Compound	Symmetry	System	Functional	Remark	Surface formation energy [J m⁻²]
(111) cubic AsRhZr surface	F-43m, #216	-	r2SCAN meta-GGA	may be polar	1.94
Ru2P	Pnma	(210) surface	r2SCAN meta-GGA	-	1.85
(100) antiperovskite AlCLa3 surface	-	-	r2SCAN+rVV10	-	0.86
(001) tetragonal CuHfPd surface	I4mm, #107	-	r2SCAN meta-GGA	-	2.09
(001) triclinic In2S5Se surface	P1, #1	-	r2SCAN+rVV10	-	0.17
SrGa4O7	C2/c	(001) surface	r2SCAN meta-GGA	-	1.16
(100) monoclinic Cu2GeHgSe2Te2 surface	C2, #5	-	r2SCAN+rVV10	-	0.44
(11-22) hexagonal BiCsHg surface	P6_3/mmc, #194	-	RPBE	perhaps lowered by a distortion	0.13
(121) orthorhombic B2NiW2 surface	Immm, #71	nonmagnetic calculation	r2SCAN meta-GGA	-	3.32
(102) chalcopyrite P2SiZn surface	I-42d, #122	-	r2SCAN meta-GGA	-	1.01
MnCo7Pd24	Pm-3m	(110) surface	r2SCAN meta-GGA	-	1.78
(0001) rhombohedral O2ScY surface	R-3m, #166	-	r2SCAN meta-GGA	-	1.18
Th5Rh2	C2/c	(201) surface	r2SCAN meta-GGA	-	1.23
(11-20) hexagonal LiPSr surface	P6_3/mmc, #194	-	r2SCAN+rVV10	-	0.88
(01-12) rhombohedral LiNbO3 surface	R3c, #161	-	r2SCAN+rVV10	-	1.08
(100) orthorhombic Au3Ca3In surface	Pnma, #62	-	GGA-PBEsol	-	0.85